First-principles data

Formula	Symmetry	lab value	Method	Result
NaCeZrS4	Imma	-	HSE06	calculated VBM–CBM gap 1.85 eV
C2H6GaI3Se	P21/c, monoclinic	-	r²SCAN+rVV10	C–H nearest-neighbor distance 1.09 Å; C–Se nearest-neighbor distance 1.95 Å; Ga–Se nearest-neighbor distance 2.48 Å; Ga–I nearest-neighbor distance 2.53 Å
Na2LiCuTe2	Ibam, orthorhombic	-	r²SCAN+SOC	ΔSO 0.50 eV; VB spin splitting 0.00 meV; linear spin-splitting coefficient for holes 0.00 eV Å; spin-splitting energy ΔE (CB) 0.00 meV; coefficient α of the linear-in-k spin splitting in the conduction band 0.00 eV Å
Ti8Bi2Te	C2/m	-	r²SCAN	Vzz at the Bi nucleus -7.43 ×10²¹ V/m²; EFG asymmetry parameter η at the Bi site 0.69; magnitude of the Bi quadrupole coupling constant 75.8 MHz; highest pure quadrupole resonance frequency of bismuth 12.1 MHz; Vzz at the Te nucleus 14.5 ×10²¹ V/m²; EFG asymmetry parameter η at the Te site 0.40
RbTmO2	R-3m	-	r²SCAN shifted to the HSE06 gap	RI (long-wavelength limit) 1.82; electronic contribution to the dielectric constant 3.31; real refractive index (589 nm) 1.85; long-wavelength birefringence 0.054; birefringence Δn at 589 nm 0.057; νd 45
SmPd2Ge2	I4/mmm, tetragonal	-	r²SCAN	ε″ (interband, 3 eV) 8.9; ε″ (interband, 5 eV) 8.1
Zn4Ga2Al	R-3m, rhombohedral	-	r²SCAN	unscreened plasma energy of the conduction electrons 9.42 eV; lowest of the three principal unscreened plasma energies 9.08 eV; lowest bulk plasmon energy 13.57 eV; quasi-static Q_LSPR (−ε1/ε2) at 633 nm 1.8; αs (opaque sample) 12 %; luminous transmittance of a 10 nm thick film 9 %
UOS	P4/nmm, tetragonal	-	r²SCAN	calculated VBM–CBM gap 0.00 eV
SnNb5Se8	C2/m	-	r²SCAN	real relative permittivity (n² − k²) at 633 nm 3.0; imaginary part of the relative permittivity at 633 nm 16
C9H15NO7S	P1, triclinic	-	r²SCAN+rVV10 shifted to the HSE06 gap	principal refractive index at 589 nm (32° from a) 1.57; refractive index n at 31° from [010] (λ = 589 nm) 1.60; refractive index (589 nm, nearly ⊥ ab plane) 1.62
Ru2FeSi	P4/mmm, tetragonal	-	r²SCAN	unscreened plasma energy of the conduction electrons 4.99 eV; lowest of the three principal unscreened plasma energies 2.34 eV; lowest bulk plasmon energy 20.46 eV; αs (opaque sample) 44 %; luminous transmittance of a 10 nm thick film 15 %; bandwidth of hyperbolic dispersion 0.37 eV
MoMnCo21B6	F-43m, cubic	-	r²SCAN	average QTAIM charge of Mo 0.82 e; average QTAIM charge of Mn 0.71 e; average QTAIM charge of Co 0.06 e; average QTAIM charge of B -0.47 e
HfCrFe	Imma, orthorhombic	-	r²SCAN	magnitude of the Cr quadrupole coupling constant 10.5 MHz; highest pure quadrupole resonance frequency of chromium 5.27 MHz; Vzz at the Fe nucleus -3.93 ×10²¹ V/m²; EFG asymmetry parameter η at the Fe site 0.45
Tl3BrCl2	Immm, orthorhombic	-	r²SCAN+rVV10	formation energy from the elements -1.09 eV/atom
IrTe5	C2/m	-	r²SCAN+rVV10	ε″ (interband, 3 eV) 11; ε″ (interband, 5 eV) 5.2
CaHfNbIr2	I-4m2, tetragonal	-	r²SCAN	ε″ (interband, 0.5 eV) 48; ε″ (interband, 0.75 eV) 38; ε″ (interband, 1 eV) 30; ε″ (interband, 1.25 eV) 17; ε″ (interband, 1.5 eV) 15; ε″ (interband, 2 eV) 12
RbCdBr2F	P21/m, monoclinic	-	r²SCAN+rVV10	electron effective mass me* along the b direction 0.31 m0; electron effective mass me* at 3° to [10−1] 0.45 m0; electron effective mass me* at 3° to [101] 0.48 m0
Ti3Zn	Pm-3m, cubic	-	r²SCAN	closest Ti–Ti contact distance 2.84 Å; Ti–Zn nearest-neighbor distance 2.84 Å
Pd4Pt4Te	I4/mmm, tetragonal	-	r²SCAN	calculated VBM–CBM gap 0.00 eV
CsRb2K(TeO3)2	P321, trigonal	-	r²SCAN	ΔE(VB1–VB2) 0.05 eV
NaLi3(NO3)4	R32	-	HSE06	calculated minimum direct energy gap 4.92 eV; calculated band gap with SOC 4.92 eV
Bi4GeS7	P-3m1, trigonal	-	r²SCAN+rVV10	ΔE(VB1–VB2) 0.01 eV
Cs2S2O8	P21/c, monoclinic	-	r²SCAN	CBM effective mass 32.00 m0
BaSrPd4In2	P-6m2	-	r²SCAN	5p-projected electron count per Ba site in the occupied bands 6.0; band center ε_5p − EF of occupied Ba states -13.86 eV; 4d-projected electron count per Pd site in the occupied bands 9.5; band center ε_4d − EF of occupied Pd states -2.83 eV; 5s-projected electron count per In site in the occupied bands 1.4; band center ε_5s − EF of occupied In states -5.87 eV
SrCaMg2Ni	P4/mmm	-	r²SCAN	σ_abs/V for a small spherical nanoparticle in water at λ = 400–700 nm 27 μm²/μm³; σ_abs/V for a small spherical nanoparticle in water at λ = 700–1350 nm 10 μm²/μm³
Ba3SiS5	Pnma, orthorhombic	-	r²SCAN+rVV10	elastic constant C11 74.3 GPa; elastic constant C12 27.8 GPa; elastic constant C13 24.1 GPa; elastic constant C22 102 GPa; elastic constant C23 33.4 GPa; elastic constant C33 72.9 GPa
Rb2CaMgBr6	Fm-3m	-	r²SCAN+rVV10 shifted to the HSE06 gap	RI (long-wavelength limit) 1.75; electronic contribution to the dielectric constant 3.05; real refractive index (589 nm) 1.78; νd 35; absorption threshold for vertical transitions at α = 1 μm⁻¹ 5.69 eV; calculated absorption onset energy minus bandgap 0.41 eV
BiSbS3	Pnma, orthorhombic	-	r²SCAN shifted to the HSE06 gap+SOC	RI (long-wavelength limit) 3.53; electronic contribution to the dielectric constant 12.5; real refractive index (589 nm) 4.42; long-wavelength birefringence 0.419; birefringence Δn at 589 nm 1.052; absorption threshold for vertical transitions at α = 1 μm⁻¹ 1.55 eV
Zn2As2O7	C2/c, monoclinic	-	r²SCAN	elastic constant C11 153 GPa; elastic constant C12 70.6 GPa; elastic constant C13 65.5 GPa; elastic constant C22 170 GPa; elastic constant C23 78.1 GPa; elastic constant C33 139 GPa
Cs3NaIrO4	C2/c, monoclinic	-	r²SCAN	5p-projected electron count per Cs site in the occupied bands 5.9; occupied Cs 5p band center relative to the valence band maximum -8.91 eV; 5d-projected electron count per Ir site in the occupied bands 6.7; occupied Ir 5d band center relative to the valence band maximum -3.70 eV; 2p-projected electron count per O site in the occupied bands 5.1; occupied O 2p band center relative to the valence band maximum -2.85 eV
grumiplucite (Bi2HgS4)	-	density 7.02 g/cm³ (grumiplucite, calculated from X-ray cell)	r²SCAN+rVV10	rigidity modulus 14.8 GPa; modulus of elasticity in tension 39.0 GPa; Poisson's ratio ν 0.32; D_calc 6.99 g/cm³; bulk modulus under hydrostatic loading 36.0 GPa; universal elastic anisotropy index 1.9
AuIBr	P-1, triclinic	-	r²SCAN+rVV10	Au-5d N(EF) per eV per Au atom 0.44; I-5p N(EF) per eV per I atom 0.51; Br-4p N(EF) per eV per Br atom 0.48